compound	case	functional	result
*(CH3)2NNH2 → *CH3N(CH2)NH2 + *H on CH2CHCHCH2*-precovered Mo(110), 1.8 CH2CHCHCH2* nm⁻²	periodic surface cell of 1.12 square nanometres	rev-vdW-DF2	r(C···H) of the scissile bond in the transition structure 1.42 Å; modulus of the imaginary harmonic frequency of the transition structure on a rigid slab 1069 cm⁻¹; net Bader charge of the adsorbate at the transition state -0.35 e; ZPE correction to the forward barrier -0.16 eV
RhCl(PF3)2* dissociation to Rh(PF3)2* + Cl* on Cl/Rh(111) with an initial coverage of 2.5 Cl atoms/nm²	periodic surface cell of 1.57 square nanometres	rev-vdW-DF2	r(Rh···Cl) of the scissile bond in the transition structure 2.96 Å; modulus of the imaginary harmonic frequency of the transition structure on a rigid slab 15 cm⁻¹; net Bader charge of the adsorbate at the transition state -0.38 e; ZPE correction to the forward barrier -0.01 eV